Computed values

δ-ZnCl2(100), ligand transfer Cl* + Hacac → acac* + HCl, which hands acac to a top Zn atom (originally bonded to 4 Cl), 1.82 nm² cell / r2SCAN+rVV10 (remark: the product has a lower form) / length of the new O-Zn bond in the product 1.98 Å
Al,H-codoped polar orthorhombic Hf<sub>0.5</sub>Zr<sub>0.5</sub>O<sub>2</sub> (Pca2₁) with Al on 3.12% of cation sites and H on 1.56% of anion sites, stress-free, one quasi-random Zr16Hf15AlO63H cell / DFT-r2SCAN (remark: not checked against measurements) / mean optical permittivity 4.86
diamond (C), Mg<sub>C</sub> center, net spin 3 μB at charge +1 and 2 μB at charge 0 / DD-r2SCAN (remark: such values missed their lab check) / relaxation energy (charge +1, from the geometry of charge 0) 0.16 eV / Huang Rhys factor (charge +1, from the geometry of charge 0) 2.2 / effective phonon energy (charge +1, along the +1/0 configuration coordinate) 76 meV / relaxation energy (charge 0, from the geometry of charge +1) 0.18 eV / Huang Rhys factor (charge 0, from the geometry of charge +1) 2.2 / effective phonon energy (charge 0, along the +1/0 configuration coordinate) 81 meV
Ge, Nb<sub>Ge</sub> center, charge +1, Nb relaxed off the site, like an interstitial beside a vacancy / DFT-HSE06 (remark: rough, as its electronic state depends on the k-points; the force constants are rough) / stretching force constant between Nb and Ge (the nearest Ge among the neighbors of Nb and of its starting site) 8.2 eV/Å² / stretching force constant between Nb and Ge (the 2nd to 3rd nearest Ge among the neighbors of Nb and of its starting site) 5.5 eV/Å² / stretching force constant between Nb and Ge (the 4th to 6th nearest Ge among the neighbors of Nb and of its starting site) 5.4 eV/Å² / stretching force constant between Nb and Ge (the 7th to 8th nearest Ge among the neighbors of Nb and of its starting site) 1.6 eV/Å² / stretching force constant between Nb and Ge (the 9th nearest Ge among the neighbors of Nb and of its starting site) 1.4 eV/Å² / stretching force constant between Nb and Ge (the 10th nearest Ge among the neighbors of Nb and of its starting site) 0.3 eV/Å²
pristine wurtzite ZnO(10-10), C atom (in CH3; bonded to 3 H, and to Zn of the surface) of the adsorbed product of the step InMe3 → InMe2* + Me*, coverage 0.75 per nm² / PBEsol ΔSCF on r2SCAN+rVV10 geometries (remark: not checked against measurements; the product may have lower forms) / core-level C 1s binding-energy shift (relative to C bonded to 3 H and In in gaseous InMe3) -1.47 eV
Ru<sub>2</sub>Al<sub>3</sub> (I4/mmm, no. 139), unsupported 0.65-nm-thick nanosheet with (110) faces, made, 3 atomic layers, 300 K, current along [1-10], by projection on atomic spheres / DFT-r2SCAN / share of the ballistic conductance (layer 1 from the top, Al/Ru) 38.8 % / share of the ballistic conductance (layer 2 from the top, Al/Ru) 22.4 %
Ir(100) slab with a SiH adsorbate layer, 1.19 nm² cell / rev-vdW-DF2 / mean formation energy per adsorbate (10.9 per nm², against SiH4(g) and H2(g)) -2.39 eV / mean formation energy per adsorbate (11.8 per nm², against SiH4(g) and H2(g)) -2.24 eV / mean formation energy per adsorbate (13.4 per nm², against SiH4(g) and H2(g)) -1.96 eV
reaction CuCl* + Si(CH3)3* → Cu* + SiCl(CH3)3* on Cu(111) / harmonic transition-state theory on RPBE//rev-vdW-DF2 (remark: the path's real top is probably higher; only an estimate, as no saddle converged) / log10 of the forward rate constant in s⁻¹ (200 °C, per site at unit coverages) -9.2 / log10 of the forward rate constant in s⁻¹ (300 °C, per site at unit coverages) -5.5 / log10 of the forward rate constant in s⁻¹ (400 °C, per site at unit coverages) -2.9 / log10 of the backward rate constant in s⁻¹ (300 °C, per site at unit coverages) -8.0